Computed values

Formula, Space group, Functional, Remark, Energy of mixing from Cs2ScTlCl6 and Rb2ScTlCl6 in the Fm-3m structure [meV/atom]
CsRbScTlCl6, #216, B3LYP, doubtful: it includes the strain energy of another functional's geometry, 0.053